Nb3Mn3C (space group #109)
functional: r2SCAN
enthalpy of formation: -0.27 eV per atom